DFT results

According to DFT-PBE, MgZnO2 (P3m1, No. 156) has a static permittivity of 7.9.
According to DFT-PBEsol, CsKCl2 (R-3m, No. 166) (at 2 GPa) has a static permittivity of 4.9.
According to DFT-PBEsol, NaBiZr2O6 (R3, No. 146) (+2% biaxial strain in the (10-10) plane) has a static permittivity of 35.6.
At the DFT-PBEsol level, K2MgO2 (Immm, No. 71) (on the lattice of K2PdO2) (remark: doubtful) shows a static permittivity of 7.3.